DFT results

ordered In0.5Ga0.5P0.5As0.5 [Pmm2], neutral arsenic vacancy defect (Vac_As), 32-atom supercell, elemental reference states by MACE-MPA-0 (machine-learned potential) -> E_form 1.99 eV